With RPBE on rescaled r2SCAN geometries, we obtain for an isolated [10-10] wire in vacuum, 0.65 nm in diameter, of trigonal Pt2Al3 intermetallic in P-3m1 (15 atoms per repeat, as Al9Pt6, 300 K, current along the wire) (remark: not checked against measurements; partly reconstructed from the ideal cut; very sensitive to the Fermi level) a ballistic conductance at E − EF = -0.2 eV of 2.80 G₀, a ballistic conductance at E − EF = -0.1 eV of 3.29 G₀, a ballistic conductance at E − EF = +0.1 eV of 1.64 G₀ and a ballistic conductance at E − EF = +0.2 eV of 0.583 G₀. With r2SCAN+rVV10//rev-vdW-DF2, we obtain for the surface step AlH(CH3)2* → AlH(CH3)* + CH3* on aluminum/copper-terminated θ-CuAl2(101) (remark: the same calculation in rev-vdW-DF2 missed its lab check; it probably has a faster way to split) an Ea from the adsorbed reactant of 0.17 eV and a transition-state energy referenced to the vapour-phase reactant of -1.49 eV. With DFT (r2SCAN), we obtain for Al-site Si with added H close to the a-Al2O3/a-InGaZnO4 interface (0.9 Å into the amorphous Al2O3 from interface 1) (remark: one site in one model; the passivant doesn't stay bonded at the defect; this method missed its lab check) an O–H interatomic distance, q = +2 of 0.976 Å, a harmonic O-H stretch wavenumber, charge state +2 of 3536 cm-1, an anharmonic O-H stretch vibration wavenumber, q = +2 of 3297 cm-1, a harmonic ν(O-D) at q = +2 of 2574 cm-1 and an anharmonically corrected O-D stretch wavenumber for charge state +2 of 2448 cm-1. With LAK on r2SCAN geometries, we obtain for GaSb (F-43m) with Si on 3.12% of the Ga sites (5.5×10²⁰ cm⁻³) (periodic array of neutral dopants, at the undoped r2SCAN+rVV10 lattice, no spin-orbit coupling) (remark: the same calculation in HSE06 missed its lab check) a shift of the absorption onset to higher energy on filling the rigid bands of the undoped host with as many electrons of 0.501 eV, an electron effective mass from the plasma frequency (undoped host, rigid bands, same n) of 0.178 m0 and an unscreened intraband plasma energy ħω_p of the dopant-free host with the Fermi level rigidly shifted to the same electron density of 2.06 eV. With DFT (r2SCAN), we obtain for an O atom (bonded to 1 Ga and 3 Zn; to 1 Ga and 2 Zn without the defect; 3.77 Å from the defect) at an O vacancy (charge +2; the missing O was bonded to 2 Ga and 1 Zn; nearest metals Ga at 3.0 Å, Zn at 3.0 Å, Ga at 3.0 Å, Ga at 3.0 Å and Ga at 3.7 Å) in amorphous Ga-Zn-O with Ga:Zn = 1:1 (remark: such values missed their lab check; a learned potential made the glass; includes a lasting rearrangement of the glass) a ¹⁷O quadrupole coupling constant (C_Q) of -3.56 MHz and an EFG asymmetry parameter η of 0.32. With DFT (r2SCAN), we obtain for RuSi in Pm-3m (in shear on (112) along [-1-11], other stresses relaxed) a normal strain εn across the shear plane at γ = 1.4% of -0.3 %, a normal strain εn across the shear plane at γ = 3.5% of -0.7 %, a normal strain εn across the shear plane at γ = 7% of -1.0 %, a normal strain εn across the shear plane at γ = 10.5% of -0.8 % and a normal strain εn across the shear plane at γ = 14% of -0.3 %. Calculations on a monolayer of Ga2S2Se adopting the α-In2Se3 structure, layer sequence S–Ga–Se–Ga–S from top to bottom (relaxed from a polar start, fourfold metal below and sixfold above) with DFT (PBEsol) (remark: not checked against measurements) yield a computed bandgap of 0.95 eV. With PBEsol on r2SCAN+rVV10 geometries, we obtain for a substrate-free ZrO2 film 6 cation layers thick, cut parallel to the (-111) plane of the monoclinic P21/c crystal (with 2 H2O taken up on each face, doped with 1 Ge for Zr per 44 Å² cell, dopants in the middle layers) (remark: not checked against measurements; sensitive to the arrangement of H) a magnitude of the dopant-induced change in the vacuum potential step across the slab of 0.00 eV. Calculations on F on O's site next to Hf on Zr's site in monoclinic ZrO2 in P21/c (charge 0, spin 1/2, on the O site with 3 Zr at a mean 2.09 Å, about C1 symmetry, nucleus: Zr with 7 O at 2.07 to 2.26 Å, 3.39 Å from the atom with the most spin) with PBEsol on HSE06 geometries (remark: hardly checked against measurements for such a metal; the orbital term is left out, and may be large; the isotropic part lacks core polarization) yield a b(⁹¹Zr) (axial hf coupling, A∥ = a + 2b) of 1.43 MHz. With LAK ΔSCF on r2SCAN geometries, we obtain for a Ga atom (with a share of the trapped electrons; neighbours O at 1.90, 1.92 and 1.96 Å; nearest metal Zn at 2.43 Å; 3.41 Å from the defect) at interstitial H (charge -1; as a hydroxyl; nearest metals Ga at 2.5 Å, Zn at 2.5 Å, In at 3.0 Å, In at 3.0 Å and Ga at 3.0 Å) in amorphous In-Ga-Zn-O (In:Ga:Zn = 1:3:6) (remark: not checked against measurements; a learned potential made the glass; it may ionize in a larger cell; metals trap two of the electrons, and in HSE06 such forms are almost never as stable as charge +1; without the cell's charged background, about 0.2 eV higher per unit of positive charge) a core-electron binding energy shift ΔCEBE of Ga 2p from the Ga mean in the defect-free film of -0.89 eV. Calculations on heavily doped GaSb (F-43m) with 3.12% substitution of Sb by Ge ([Ge] = 5.5×10²⁰ cm⁻³) (periodic array of neutral dopants, at the undoped r2SCAN+rVV10 lattice, no spin-orbit coupling) with DFT (r2SCAN) (remark: not checked against measurements) yield an EV(doped) − EV(undoped) with the host cores aligned of 0.055 eV, a VBM spectral weight of 99 %, a Ge-projected weight of the valence-band edge of 2.1 %, a doping-induced conduction band edge shift (aligned at the host cores) of 0.022 eV, a spectral weight retained by the conduction band edge of 100 % and a Ge-projected weight of the conduction-band edge of 1.8 %. With RPBE on r2SCAN geometries, we obtain for an extra Li atom in amorphous Ni50Ta50 (relaxed from the largest voids, mean over sites) (remark: not checked against measurements; a learned potential made the glass) a solution energy referenced to bulk Li of 1.10 eV and a saddle-point energy of the lowest-barrier hop relative to bulk Li of 2.21 eV. Calculations on CO2 adsorbed on GaN(0001), with NH2 on three in four of the top Ga atoms and NH3 on the rest (coverage 0.95 per nm², reacted: CH2NO2 (with NH2 from the surface, on Ga)) with RPBE-D3//r2SCAN+rVV10 (remark: not checked against measurements; the slab has an unscreened polarization field; other products may be lower) yield an energy change on reactive adsorption of the gas-phase molecule (negative if exothermic) of -0.37 eV. Calculations on SiH4 adsorbed on Br-precovered (7.4 nm⁻²) Si-terminated Mo3Si(110) (1.35 nm² cell) with optB88-vdW//rev-vdW-DF2 (remark: the same calculation in rev-vdW-DF2 missed its lab check on clean surfaces; it binds differently on the clean surface) yield a ΔE_ads relative to the clean surface (positive = weaker adsorption) of 1.00 eV. With harmonic transition-state theory on optB88-vdW//rev-vdW-DF2, we obtain for the reaction Al(CH3)3* → Al(CH3)2* + CH3* on Al-terminated γ-TiAl(110) precovered with 17.5 F per nm² (1.37 nm² cell) (remark: the same calculation in rev-vdW-DF2 missed its lab check on clean surfaces' barriers; the surface itself rearranges; the layer rearranges into a lower form than its reference; the layer has a lower arrangement that the search missed; the barrier may be too high, as the path starts above the reactants' lowest state; the search may have missed a lower arrangement of the layer; may include a further rebuilding of the surface) a log10 of the reverse rate constant in s⁻¹ at 300 °C, per site at unit coverages of -5.1. Calculations on antipolar orthorhombic (Pbca) ZrO2 with N on 1.56% of the anion sites and Cl on 1.56% of the anion sites (stress-free, Zr32O62NCl cell) with r2SCAN+rVV10 (remark: not checked against measurements) yield a computed bandgap (counting any defect levels) of 3.97 eV.